Simulation summary

The (10-14) surface of CsAcS2 in No. 166 was studied in r2SCAN+rVV10, where its specific surface energy equals 0.45 J/m^2.

The (0 0 1) surface of Pt4SeS3 in No. 111 was studied in r²SCAN (remark: may be polar), where its specific surface energy equals 1.11 J/m^2.

The (0001) surface of AgPd2Al5O10H2 in R-3m was studied in r²SCAN, where its specific surface energy equals 0.70 J/m^2.

Within r2SCAN+rVV10, the (0 1 1) surface of KHTe in No. 61 is found to have a specific surface energy of 0.21 J/m^2.

Within r²SCAN, the (11-20) surface of Ba2SnWO6 in No. 148 is found to have a specific surface energy of 0.15 J/m^2.

The (111) surface of YOF in P-4 was studied in r²SCAN, where its specific surface energy equals 1.09 J/m^2.

Within r²SCAN, the (1 1 1) surface of Li3InP2 in No. 122 (remark: may be polar) is found to have a specific surface energy of 0.68 J/m^2.

Within r²SCAN, the (1 0 0) surface of vanadium(IV) oxide in No. 60 is found to have a specific surface energy of 0.95 J/m^2.

The (11-21) surface of MnFeS2 in P-3m1 was studied in r²SCAN, where its specific surface energy equals 0.54 J/m^2.

The (11-20) surface of BaCaCd2Sn2P4 in No. 160 was studied in r²SCAN, where its specific surface energy equals 0.59 J/m^2.

The (10-10) surface of wurtzite beryllium telluride in No. 186 was studied in r²SCAN, where its specific surface energy equals 0.40 J/m^2.

Within r²SCAN, the (3 1 1) surface of cubic double perovskite strontium aluminum niobate is found to have a specific surface energy of 1.39 J/m^2.

Within r2SCAN+D4, the (1 0 -2) surface of TiSe7 in No. 11 is found to have a specific surface energy of 0.15 J/m^2.

The (0 0 1) surface of BaLaNb2O3N3 in No. 1 was studied in r²SCAN, where its specific surface energy equals 1.10 J/m^2.

The (11-24) surface of Be3TeSe2 in No. 144 was studied in r2SCAN+rVV10, where its specific surface energy equals 0.63 J/m^2.

The (1 0 -1) surface of Na2MgSiS4 in No. 7 was studied in r2SCAN+rVV10, where its specific surface energy equals 0.51 J/m^2.

The (10-14) surface of Hf4InGaC2 in No. 160 was studied in r²SCAN, where its specific surface energy equals 1.66 J/m^2.

Within r²SCAN, the (2 1 1) surface of Zn4Ga3B3O13 in No. 218 is found to have a specific surface energy of 1.31 J/m^2.

The (1 0 0) surface of RuIr2ZnGa2SnGe in No. 34 was studied in r²SCAN, where its specific surface energy equals 1.76 J/m^2.

The (0 0 1) surface of BeSi2CN2 in No. 119 was studied in r2SCAN+rVV10 (remark: may be polar), where its specific surface energy equals 5.57 J/m^2.

Within r2SCAN+rVV10, the (20-25) surface of FrPbAt3 in R-3c is found to have a specific surface energy of 0.23 J/m^2.

The (001) surface of KNaCu6S4 in Cm was studied in r2SCAN+rVV10, where its specific surface energy equals 0.46 J/m^2.

Within r2SCAN+rVV10, the (221) surface of Sc2O in Pn-3m is found to have a specific surface energy of 1.16 J/m^2.

The (1 0 0) surface of HfZn2Al in No. 123 was studied in PBEsol, where its specific surface energy equals 2.00 J/m^2.

Within r²SCAN, the (01-18) surface of BaGe2B6 in R3m (remark: may be polar) is found to have a specific surface energy of 1.34 J/m^2.

The (10-10) surface of Os2B in No. 194 was studied in r²SCAN, where its specific surface energy equals 3.23 J/m^2.

Within r²SCAN, the (101) surface of WMoSi4 in P4/mmm is found to have a specific surface energy of 2.32 J/m^2.

Within r²SCAN, the (2 1 1) surface of cadmium diphosphide in No. 98 (remark: may be polar) is found to have a specific surface energy of 0.64 J/m^2.

The (1 0 0) surface of Ga3OCl5 in No. 2 was studied in r2SCAN+rVV10, where its specific surface energy equals 0.13 J/m^2.

The (31-1) surface of Zr5Mo in C2/m was studied in r²SCAN, where its specific surface energy equals 1.75 J/m^2.

The (001) surface of FeIrSb5Te in C2/m (no spin) was studied in r²SCAN (remark: may be polar), where its specific surface energy equals 0.98 J/m^2.

Within r²SCAN, the (1 0 1) surface of Ta2NbB2 in No. 65 is found to have a specific surface energy of 2.94 J/m^2.